{"compound": "ThHg3", "space_group": "P63/mmc", "method": "r2SCAN meta-GGA", "interband ε2 (3 eV)": 11, "interband ε2 (5 eV)": 8.1}
{"compound": "NaAcOCl2", "space_group": "No. 129", "method": "r2SCAN shifted to the HSE06 gap", "refractive index at 589 nm (across c)": 1.79, "refractive index at 589 nm (along c)": 1.77}
{"compound": "SrAg2CoF8", "space_group": "No. 1", "method": "r2SCAN+U", "elastic constant (C11) [GPa]": 78.1, "elastic constant (C12) [GPa]": 48.6, "elastic constant (C13) [GPa]": 51.6, "elastic constant (C22) [GPa]": 77.2, "elastic constant (C23) [GPa]": 48.6, "elastic constant (C33) [GPa]": 122}
{"compound": "La3RhAl3Si2", "space_group": "No. 189", "method": "r2SCAN meta-GGA", "formation energy [eV/atom]": -0.77}
{"compound": "BiCu6O8", "space_group": "No. 225", "method": "r2SCAN+U", "volume [Å³/atom]": 13.5}
{"compound": "PtTeCl", "space_group": "No. 131", "method": "r2SCAN+rVV10", "resistivity times mean free path along worst axis [×10⁻¹⁶ Ω m²]": 109}
{"compound": "YHf2ZrN4", "space_group": "No. 74", "method": "HSE06 hybrid DFT", "calculated band gap [eV]": 0.00}
{"compound": "AuInGa", "space_group": "No. 129", "method": "r2SCAN meta-GGA", "nearest neighbours (Au–Ga) [Å]": 2.66, "nearest neighbours (Au–In) [Å]": 2.85}
{"compound": "Sr2ZnInO5", "space_group": "No. 36", "method": "r2SCAN meta-GGA", "elastic constant (C11) [GPa]": 217, "elastic constant (C12) [GPa]": 91.5, "elastic constant (C13) [GPa]": 71.0, "elastic constant (C22) [GPa]": 206, "elastic constant (C23) [GPa]": 82.9, "elastic constant (C33) [GPa]": 154}
{"compound": "TaAu4Zn5", "space_group": "No. 123", "method": "r2SCAN meta-GGA", "reflectance (450 nm) [%]": 63, "reflectance (550 nm) [%]": 62, "reflectance (633 nm) [%]": 62, "reflectance (650 nm) [%]": 63}
{"compound": "Y5Al4", "space_group": "No. 12", "method": "r2SCAN meta-GGA", "mean Bader charge (Y) [e]": 1.39, "mean Bader charge (Al) [e]": -1.74}
{"compound": "C10H15Cl", "space_group": "P-1", "method": "r2SCAN+rVV10", "elastic constant (C45) [GPa]": -0.3, "elastic constant (C46) [GPa]": 1.1, "elastic constant (C56) [GPa]": -1.4}
{"compound": "TiTaGe2As2", "space_group": "P4mm", "method": "r2SCAN meta-GGA", "plasma frequency [eV]": 3.47, "rms Fermi velocity [×10⁵ m/s]": 5.85, "resistivity times mean free path [×10⁻¹⁶ Ω m²]": 25.1, "lowest plasma frequency [eV]": 1.79, "highest plasma frequency [eV]": 4.06, "resistivity times mean free path along best axis [×10⁻¹⁶ Ω m²]": 18.9}
{"compound": "Cs3UI6", "space_group": "No. 84", "method": "r2SCAN+U", "mean Bader basin volume (Cs) [Å³]": 42.4, "mean Bader basin volume (U) [Å³]": 24.2, "mean Bader basin volume (I) [Å³]": 57.1}
{"compound": "Ba3RhSn3", "space_group": "No. 12", "method": "r2SCAN meta-GGA", "field gradient Vzz (Rh) [×10²¹ V/m²]": 6.41, "field gradient's asymmetry (Rh)": 0.14}
{"compound": "Pd3CuAl", "space_group": "No. 63", "method": "r2SCAN meta-GGA", "nearest neighbours (Pd–Al) [Å]": 2.54, "nearest neighbours (Pd–Cu) [Å]": 2.55}